{"compound": "Cr2TcO6", "space_group": "P42/mnm", "method": "r2SCAN+U", "density ρ [g/cm^3]": 5.43, "E_compound − E_competing phases [meV atom⁻¹]": -14, "D(EF) [per eV per atom]": 0.16}
{"compound": "LiAlB₄C₄", "space_group": "P6₃mc, no. 186", "method": "DFT (r2SCAN)", "volume per atom [Å3/atom]": 9.2}
{"compound": "V₂Si₂O₇", "space_group": "P1̄, no. 2", "method": "r2SCAN+U", "formation enthalpy [eV atom⁻¹]": -2.81}
{"compound": "Sc2Mn3Fe", "space_group": "Cmcm", "method": "DFT (r2SCAN)", "rigidity modulus [GPa]": 60, "Young's modulus of elasticity [GPa]": 142}
{"compound": "Co₅AlSi₂", "space_group": "Pbam, no. 55", "method": "DFT (r2SCAN)", "rigidity modulus [GPa]": 107, "Young's modulus of elasticity [GPa]": 275}
{"compound": "Te2SO3", "space_group": "P21", "method": "r2SCAN+rVV10", "formation enthalpy [eV atom⁻¹]": -0.86}
{"compound": "ZnGaPS", "space_group": "R3m", "method": "hybrid DFT (HSE06)", "calculated minimum direct band gap [eV]": 2.85, "calculated E_gap with SO coupling [eV]": 2.75}
{"compound": "CaBi₂TeSe₃", "space_group": "R3m, no. 160", "method": "r2SCAN+rVV10", "density ρ [g/cm^3]": 6.57, "E_compound − E_competing phases [meV atom⁻¹]": 23, "cohesive energy [eV atom⁻¹]": 3.48}